Calculated properties

Calculations on Nb₄VCrC₂N₄ [Cm] (ε_biax = -3% in the (100) plane) with DFT (PBEsol) yield a volume per atom of 9.6 Å³/atom.
Calculations on Ba₃ZnN₂O [P4/mmm] with DFT (r2SCAN) yield a volume per atom of 22.1 Å³/atom.